Simulation summary

[a mean-field microkinetic model on optB88-vdW//rev-vdW-DF2 (worse than guessing on published processes)] thermal ALD of RhSi on Si-terminated MnP-type RhSi(011) (axes b < a < c) from RhCp(CO)2, then SiH3CH3, doses: 10 Pa for 2 s then 100 Pa for 10 s, with 5 s purges (remark: this model missed its lab check; the model has no sink for the precursor's carbon, so any that stays limits growth; no sign that the precursor is stable): maximum deposition temperature within the ALD window, scanned from 50 to 400 °C = 400 °C
[scalar-relativistic r2SCAN] isolated neutral Mn–Pt atom pair, unrestricted formalism, lowest electronic state obtained: net number of unpaired spins at a separation of 0.7 Å = 3, net number of unpaired spins at a separation of 0.8 Å = 3, net number of unpaired spins at a separation of 0.9 Å = 3, net number of unpaired spins at a separation of 1 Å = 3, net number of unpaired spins at a separation of 1.1 Å = 3, net number of unpaired spins at a separation of 1.2 Å = 1
[rev-vdW-DF2] atomic silicon overlayer on the copper (111) surface, slab cell with a surface area of 0.9 nm² (remark: at best metastable in rev-vdW-DF2): work function at a coverage of 15.5 per nm² = 4.72 eV, mean atoms-in-molecules (Bader) net charge per adsorbate at 15.5 per square nanometre = 0.06 e, work function at a coverage of 16.6 per nm² = 4.56 eV, mean atoms-in-molecules (Bader) net charge per adsorbate at 16.6 per square nanometre = 0.05 e, work function at a coverage of 17.7 per nm² = 4.46 eV, mean atoms-in-molecules (Bader) net charge per adsorbate at 17.7 per square nanometre = 0.05 e
[HSE06-D3(BJ)//r2SCAN+rVV10] HfF4(100) with one added HfF4 unit, reaction Hf* + 4 F* + 3 Sn(acac)2(g) → HfF(acac)3(g) + 3 SnF(acac)(g) at the added Hf atom (originally bonded to 6 F), 1.52 nm² cell (remark: r2SCAN+rVV10 missed its lab check on which materials etch): ΔE_rxn per atom removed (overall reaction) = 0.76 eV
[PBE0-D3(BJ)] gas-phase reaction SnH3(NMe2) → SnH3 + NMe2: Sn-N internuclear distance to the outgoing ligand in the undissociated reactant = 2.032 angstrom, total WMBO to the leaving ligand = 0.82, relaxed bond stiffness (inverse compliance) of the bond being cleaved = 263 N/m, Σq_Bader over the atoms of the leaving ligand, reactant state = -0.54 e, electronic dissociation energy to frozen fragments = 252 kJ mol⁻¹
[r2SCAN+rVV10] Rh(111) slab with an adatom, added Rh atom (originally bonded to 3 Rh), 1.55 nm² slab cell (remark: r2SCAN+rVV10's magnetism here may be an artefact): Bader charge q of the rhodium atom = 0.04 e, minimum bond length of the Rh atom to the surface = 2.48 angstrom
[rev-vdW-DF2] WSi2(112) surface reaction WCl5* → WCl4* + Cl* (tetragonal structure, Si-terminated slab, 14.5 at./nm² of preadsorbed Si), slab cell with a surface area of 1.24 nm² (remark: this method missed its lab check on clean surfaces' barriers; the surface itself rearranges; an adsorbed state may be short-lived; the search may have missed a lower arrangement of the layer): reverse Ea relative to isolated adsorbed products = 1.03 eV
[PBEsol on rescaled r2SCAN geometries] IrAl (Pm-3m), freestanding 1.06 nm (110) film, 5 layers of atoms, upper face decorated with ordered nitrogen adatoms (7.9 nm⁻²), J ∥ [001], T = 300 K (remark: not checked against measurements): ballistic conductance per unit width = 9.29 G₀/nm, ballistic conductance per unit area = 0.681 ×10¹⁵ S/m², ballistic G/A as a fraction of the bulk value = 1.99, CRTA conductivity divided by the bulk value at identical τ = 1.90, fraction of the adsorbate-free film's ballistic conductance along the same lattice direction = 0.849
[transition-state theory on ωB97M-V//r2SCAN+rVV10] OH-terminated amorphous SiO2 (4.1 OH nm⁻²), reaction [CH3O3S]* + Ru(EtCp)2 → EtCp* + [CH3O3S]Ru(EtCp) (Ru(EtCp)2 = bis(ethylcyclopentadienyl)ruthenium) at a full inhibitor layer of methanesulfonic acid (bound by MeSO3H + OH* → CH3SO3* + H2O; 3.4 per nm²), less one molecule per cell,, 1.45 nm² slab cell, gas phase at 10 Pa (remark: not checked against measurements; from a constrained structure, not a true saddle; one patch of a glass that a learned potential made; the constraint may raise the top; the slab has a lower form; with estimated vibrations): log10 of the surface reaction rate constant relative to the adsorbed state, k in s⁻¹, T = 250 °C = -27.3
[r2SCAN] monoclinic ZrO2 (P21/c), Si on Zr's site next to interstitial O, charge 0, at a 3-fold site of O, C1 symmetry (remark: the structure may be metastable in r2SCAN): O–O bond length at the defect = 1.454 angstrom, defect bond length d_Si-O (shortest) = 1.655 angstrom, net μ_spin = 0 Bohr magnetons
[r2SCAN] wurtzite GaN with germanium substituted on 18.8% of cation sites and a compensating cation-vacancy concentration of 6.25% of cation sites, relaxed lattice parameters and positions (zero stress), one Ga36Ge9N48 SQS, no configurational averaging (remark: not checked against measurements): longitudinal acoustic velocity along c (open circuit) = 7.81 km s⁻¹
[transition-state theory with Eckart tunneling on ωB97M-V//ωB97X-D3(BJ)] gas-phase reaction HfCl4 + Si(OH)(OSiH3)3 → Hf(OH)Cl3 + SiCl(OSiH3)3, second reactant: a molecular model of a lone silanol; surface modeled: silica (remark: not checked against measurements; another of the model's groups binds in the highest saddle, which may lie too low; overstated, as the saddle lies below the reactants): log10 per-collision reaction probability (HPL, 100 °C) = -9.2, log10 per-collision reaction probability (HPL, 200 °C) = -8.9, log10 per-collision reaction probability (HPL, 300 °C) = -8.6, log10 per-collision reaction probability (HPL, 400 °C) = -8.4